First-principles data

When the NaLi5P2(11-20) surface (P3m1, No. 156) (8.6-Å-thick slab) is calculated with PBEsol, the E_vac − E_CBM is 2.5 eV.
When the (111) surface of K2S (Fm-3m) (8.3 Å film) is calculated with HSE06@PBE, the E_vac − E_CBM is 1.0 eV.
When the Ga2AlAs3(11-20) surface (P3m1, No. 156) (4.0-Å-thick slab) is calculated with PBE+D3, the E_vac − E_CBM is 3.7 eV.
When a sheet of GeBiSbTe4 (C2/m) (2 layers) is calculated with rev-vdW-DF2, the E_vac − E_CBM is 4.4 eV.
We ran PW91 on the Sr2CaF6(11-20) surface (P-3m1, No. 164) (7.9-Å-thick slab) and found that its E_vac − E_CBM is 1.1 eV.
We ran PBEsol+D3(BJ) on the (010) surface of Al2CO (Ima2) (7.8 Å film) and found that its E_vac − E_CBM is 3.7 eV.
When a slab model of the (11-20) surface of ScInN2 (≈7-Å-thick layer) is calculated with RPBE, the E_vac − E_CBM is 3.1 eV.
We ran PBE on the (11-20) surface of HgZn2SeTe2 (P3m1) (8.6 Å film) and found that its E_vac − E_CBM is 3.5 eV.
We ran PBEsol on the HfSiC2(11-20) surface (P3m1, No. 156) (6.6-Å-thick slab) and found that its E_vac − E_CBM is 3.0 eV.
We ran PBEsol on a 2D sheet of CdTeMoO6 (P-421m, No. 113) (1 layer thick) and found that its E_vac − E_CBM is 4.9 eV.
When the rocksalt magnesium oxide(110) surface (12.0-Å-thick slab) is calculated with PBE0@PBE, the E_vac − E_CBM is 2.0 eV. Experiment gives MgO (Fm-3m) an electron affinity of 1 eV.
We ran rev-vdW-DF2 on a sheet of CrOBr and found that its E_vac − E_CBM is 4.9 eV.
When a slab model of the (11-20) surface of Y2ScAlO6 (≈8-Å-thick layer) is calculated with HSEsol, the E_vac − E_CBM is 2.0 eV.
We ran PBEsol on the wurtzite aluminum phosphide(10-10) surface (P63mc, No. 186) (10.0-Å-thick slab) and found that its E_vac − E_CBM is 4.0 eV.
When the (010) surface plane of TiSiO4 (titanium orthosilicate) (Cmmm, No. 65) (6.4-Å-thick slab) is calculated with PBE, the E_vac − E_CBM is 6.2 eV.
When a 2D sheet of Mo2S3Se (P21/m, No. 11) (1 layer thick) is calculated with LDA (remark: doubtful), the E_vac − E_CBM is 4.6 eV.